Computed values

the sodium mercury bismuth sulfide NaHgBiS₄ (space group I4̄, No. 82) was studied in r2SCAN, where its ρ equals 4.393 g cm⁻³, its average nearest-neighbor distance ⟨d_NN⟩ equals 2.523 Å, its cell parameter a equals 6.577 Å, its c equals 9.803 Å and its mean distance d_avg of the 4 nearest atoms from the Bi site equals 2.465 Å.
the Rh-Cu-Al compound Rh₂CuAl (space group P4mm, No. 99) was studied in r2SCAN, where its ρ equals 9.407 g cm⁻³, its average nearest-neighbor distance ⟨d_NN⟩ equals 2.512 Å, its cell parameter a equals 2.920 Å, its c equals 6.134 Å and its mean distance d_avg of the 13 nearest atoms from the Rh site equals 2.742 Å.
Mg₃Zn₂S₃Se₂ (space group Cm, No. 8) was studied in HSE06, where its ρ equals 3.322 g cm⁻³, its average nearest-neighbor distance ⟨d_NN⟩ equals 2.411 Å, its cell parameter a equals 13.37 Å, its lattice constant b equals 4.003 Å, its c equals 9.877 Å and its conventional unit cell angle β equals 120.0 deg.
Within r2SCAN, CdPb₄SSe₄ (space group I4̄m2, No. 119) is found to have a ρ of 5.838 g cm⁻³, an average nearest-neighbor distance ⟨d_NN⟩ of 2.846 Å, a cell parameter a of 4.616 Å, a c of 34.42 Å and a mean distance d_avg of the 4 nearest atoms from the Pb site of 2.930 Å.
ZrGeC2 (space group P3m1) was studied in r2SCAN, where its ρ equals 5.437 g cm⁻³, its average nearest-neighbor distance ⟨d_NN⟩ equals 2.036 Å, its cell parameter a equals 3.462 Å, its c equals 5.529 Å and its mean distance d_avg of the 4 nearest atoms from the Ge site equals 2.053 Å.
Within r²SCAN+rVV10, the tin indium telluride SnIn₄Te₇ (space group P3̄m1, No. 164) is found to have a ρ of 6.493 g cm⁻³, an average nearest-neighbor distance ⟨d_NN⟩ of 2.952 Å, a cell parameter a of 4.278 Å, a c of 23.74 Å and a mean distance d_avg of the 6 nearest atoms from the In site of 3.023 Å.
Within HSE06, Mg₂PbGeAs₄ (space group I4̄, No. 82) is found to have a ρ of 4.852 g cm⁻³, an average nearest-neighbor distance ⟨d_NN⟩ of 2.519 Å, a cell parameter a of 6.051 Å, a c of 11.74 Å and a mean distance d_avg of the 4 nearest atoms from the Pb site of 2.699 Å.
rubidium hydrosulfide (space group Cmcm, No. 63) (under an applied pressure of 4.5 GPa) was studied in r2SCAN, where its ρ equals 3.237 g cm⁻³, its average nearest-neighbor distance ⟨d_NN⟩ equals 1.850 Å, its distance from rubidium to the closest atom in its first coordination shell equals 2.871 Å, its maximum distance from Rb to its first-shell neighbors equals 3.394 Å and its relative change in volume ΔV/V_0 equals -21.99 %.
Cu₂NiSiSe₂Te₂ (space group C2, No. 5) was studied in r2SCAN, where its ρ equals 5.794 g cm⁻³, its average nearest-neighbor distance ⟨d_NN⟩ equals 2.385 Å, its cell parameter a equals 12.53 Å, its lattice constant b equals 5.646 Å, its c equals 5.644 Å and its conventional unit cell angle β equals 115.8 deg.
YScO₂S (space group P4mm, No. 99) was studied in r2SCAN, where its ρ equals 3.845 g cm⁻³, its average nearest-neighbor distance ⟨d_NN⟩ equals 2.188 Å, its cell parameter a equals 3.827 Å, its c equals 5.837 Å and its mean distance d_avg of the 4 nearest atoms from the Sc site equals 2.051 Å.
Within PBEsol, the Ca-Mg-Ru compound Ca₂MgRu₂ (space group Immm, No. 71) is found to have a ρ of 4.775 g cm⁻³, an average nearest-neighbor distance ⟨d_NN⟩ of 2.706 Å, a cell parameter a of 4.664 Å, a lattice constant b of 4.945 Å, a c of 9.245 Å and a mean distance d_avg of the 3 nearest atoms from the Ru site of 2.535 Å.
Within HSE06, the scandium aluminum nitride Sc₃AlN₄ (space group Pm3̄m, No. 221) (-0.75% strain applied along the [001] axis) is found to have a ρ of 4.234 g cm⁻³, an average nearest-neighbor distance ⟨d_NN⟩ of 2.189 Å, a distance from aluminum to the closest atom in its first coordination shell of 2.189 Å, a maximum distance from Al to its first-shell neighbors of 2.209 Å and a mean transverse strain ε_trans of 0.178 %.
Within r²SCAN+D3(BJ), NbTe2Cl2 (space group C2/m) is found to have a ρ of 5.012 g cm⁻³, an average nearest-neighbor distance ⟨d_NN⟩ of 2.627 Å, a cell parameter a of 6.483 Å, a lattice constant b of 11.97 Å, a c of 7.810 Å and a conventional unit cell angle β of 113.6 deg.
the indium gallium aluminum arsenide In₃GaAlAs₅ (space group Cm, No. 8) was studied in r2SCAN, where its ρ equals 5.198 g cm⁻³, its average nearest-neighbor distance ⟨d_NN⟩ equals 2.514 Å, its cell parameter a equals 21.77 Å, its lattice constant b equals 4.187 Å, its c equals 5.944 Å and its conventional unit cell angle β equals 105.8 deg.
ZrNb₂Se₄Te₂ (space group P3m1, No. 156) was studied in r²SCAN+D3(BJ), where its ρ equals 6.378 g cm⁻³, its average nearest-neighbor distance ⟨d_NN⟩ equals 2.674 Å, its cell parameter a equals 3.633 Å, its c equals 19.31 Å and its mean distance d_avg of the 6 nearest atoms from the Nb site equals 2.667 Å.
Within r2SCAN, rock-salt InP (space group Fm-3m) (+0.5% biaxial strain in the (110) plane) is found to have a ρ of 5.797 g cm⁻³, an average nearest-neighbor distance ⟨d_NN⟩ of 2.750 Å, a distance from phosphorus to the closest atom in its first coordination shell of 2.750 Å, a maximum distance from P to its first-shell neighbors of 2.761 Å and a perpendicular strain ε_⊥ along the (110) normal of -0.351 %. As measured, unstrained InP (cubic -43m, F-43m) has a density of 4787 kg/m³.
the yttrium niobium germanide YNbGe (space group P4/nmm, No. 129) was studied in PBEsol, where its ρ equals 6.849 g cm⁻³, its average nearest-neighbor distance ⟨d_NN⟩ equals 2.821 Å, its cell parameter a equals 3.989 Å, its c equals 7.755 Å and its mean distance d_avg of the 8 nearest atoms from the Nb site equals 2.792 Å.
the sodium hafnium oxide Na₂Hf₂O₅ (space group C2/m, No. 12) was studied in r2SCAN, where its ρ equals 5.431 g cm⁻³, its average nearest-neighbor distance ⟨d_NN⟩ equals 2.014 Å, its cell parameter a equals 12.62 Å, its lattice constant b equals 3.858 Å, its c equals 6.077 Å and its conventional unit cell angle β equals 93.72 deg.
Within r2SCAN, the gold arsenide AuAs (space group Cmcm, No. 63) is found to have a ρ of 10.45 g cm⁻³, an average nearest-neighbor distance ⟨d_NN⟩ of 2.603 Å, a cell parameter a of 4.793 Å, a lattice constant b of 7.700 Å, a c of 4.683 Å and a mean distance d_avg of the 5 nearest atoms from the As site of 2.647 Å.
SnZnHg4Se4Te2 (space group Cm) (at 4 GPa) was studied in PBEsol, where its ρ equals 8.446 g cm⁻³, its average nearest-neighbor distance ⟨d_NN⟩ equals 2.539 Å and its mean distance d_avg of the 4 nearest atoms from the Sn site equals 2.790 Å.
the titanium vanadium aluminum nitride TiVAlN (space group P6̄m2, No. 187) was studied in r2SCAN, where its ρ equals 4.736 g cm⁻³, its average nearest-neighbor distance ⟨d_NN⟩ equals 2.213 Å, its cell parameter a equals 2.908 Å, its c equals 13.39 Å and its mean distance d_avg of the 3 nearest atoms from the V site equals 2.017 Å.
the Fe-In-Al compound Fe₃InAl₂ (space group P4/mmm, No. 123) was studied in PBEsol, where its ρ equals 7.141 g cm⁻³, its average nearest-neighbor distance ⟨d_NN⟩ equals 2.527 Å, its cell parameter a equals 2.837 Å, its c equals 9.714 Å and its mean distance d_avg of the 8 nearest atoms from the In site equals 2.775 Å.
Within r2SCAN, the barium calcium oxide Ba₇CaO₈ (space group P6̄m2, No. 187) is found to have a ρ of 5.943 g cm⁻³, an average nearest-neighbor distance ⟨d_NN⟩ of 2.659 Å, a cell parameter a of 7.475 Å, a c of 6.521 Å, a mean interatomic distance between barium and its 6 nearest neighbouring atoms of 2.720 Å and a mean interatomic distance between calcium and its 6 nearest neighbouring atoms of 2.605 Å.
the Ta-Nb-Mo compound Ta₄NbMo (space group Amm2, No. 38) was studied in r2SCAN, where its ρ equals 14.38 g cm⁻³, its average nearest-neighbor distance ⟨d_NN⟩ equals 2.781 Å, its cell parameter a equals 4.664 Å, its lattice constant b equals 3.267 Å, its c equals 13.83 Å and its mean interatomic distance between niobium and its 8 nearest neighbouring atoms equals 2.829 Å.